DFT results

CuPS<sub>3</sub> (P4<sub>2</sub>/mnm, #136), selenium substitutional on sulfur (SeS) (2-fold site), 1 in 24; r²SCAN; lattice constant a: 5.326 angstrom; unit cell dimension c: 14.94 angstrom; mean distance between the dopant and its 2 nearest neighbours: 2.274 angstrom; per-atom volume change ΔV/V<sub>0</sub>: 0.512 %
BeP<sub>2</sub> (C2/c, #15); r²SCAN; lattice constant a: 10.04 angstrom; lattice constant b: 10.04 angstrom; unit cell dimension c: 7.924 angstrom
FeGaGe (Fddd, #70); r²SCAN; lattice constant a: 4.809 angstrom; lattice constant b: 8.564 angstrom; unit cell dimension c: 16.61 angstrom; mass density: 7.696 g/cc; mean nearest-neighbor separation: 2.493 angstrom; minimum interatomic distance: 2.456 angstrom
AgInSe<sub>2</sub> (R-3m, #166), lead substitutional on silver (PbAg), 1 in 7; r²SCAN; lattice constant a: 3.989 angstrom; unit cell dimension c: 20.11 angstrom; mean distance between the dopant and its 6 nearest neighbours: 2.967 angstrom; per-atom volume change ΔV/V<sub>0</sub>: 2.371 %